[rev-vdW-DF2//r2SCAN+rVV10] α-cristobalite SiO2(101) with 4.9 single silanols per nm², reaction O-MoCl4* + AlHMe2 → O-MoHCl3* + AlMe2Cl (ligand swap with a co-reactant; following O-H* + MoCl5 → O-MoCl4* + HCl; the grafted Mo is bonded to one O of the surface), 1.63 nm² cell (remark: not checked against measurements; a lower path may exist): activation barrier from the adsorbed state = 0.10 eV, E_TS relative to separated reactants = -1.45 eV, barrier for the back reaction of the adsorbed products = 0.25 eV, ΔE‡_overall, largest rise from any state to a subsequent one, desorption step included = 1.00 eV
[rev-vdW-DF2//r2SCAN+rVV10] clean Si(111) 2×2 surface with Si adatoms, reaction BH3(g) → BH2* + H* (dissociative adsorption; BH2 goes to the Si rest atom and H to the Si adatom) at an adatom and the nearest rest atom (bare Si and bare Si), 1.54 nm² slab cell (remark: r2SCAN+rVV10 missed its lab check on barriers): activation barrier from the adsorbed state = 0.66 eV, E_TS relative to separated reactants = -0.86 eV, reverse barrier height E_b,rev = 0.64 eV